optB88-vdW//r²SCAN+rVV10 run on a-SiO2 with a surface OH coverage of 4.1 per nm², reaction O-[C6H15Si]* + MoCl5 → O-MoCl4* + [C6H15Si]Cl at a full inhibitor layer of butyl(dimethylamino)dimethylsilane (bound by SiMe2(nBu)(NMe2) + H* → SiC6H15* + C2H7N; 2.1 per nm²), 1.45 nm² of surface per supercell (remark: not checked against measurements; one patch of a glass that a learned potential made; the separated products may be too high; the slab has a lower form) finished: reaction energy (from the separated reactants to the separated products) = 0.61 eV
r²SCAN+rVV10 run on bare ruthenium(0001), reaction [C2H5O]* + Hf(MeCp)2Me(OMe) → Me* + [C2H5O]Hf(MeCp)2(OMe) (Hf(MeCp)2Me(OMe) = methoxo(methyl)bis(methylcyclopentadienyl)hafnium) at a full inhibitor layer of ethanol (bound by EtOH → C2H5O* + ½ H2; 5.7 per nm²), 1.57 nm² of surface per supercell (remark: not checked against measurements; the separated products may be too high) finished: reaction energy (from the separated reactants to the separated products) = -0.03 eV